## CrNi9Sb2 (space group P4/mmm)
r2SCAN results
Sb 5p electron count per atom (filled states): 3.6
antimony 5p band centre (filled states only, Fermi level at zero): -5.45 eV

## CuZnF5 (space group C2/c)
r2SCAN results
C11: 178 GPa
C12: 28.7 GPa
C13: 71.7 GPa
C22: 143 GPa
C23: 48.3 GPa
C33: 154 GPa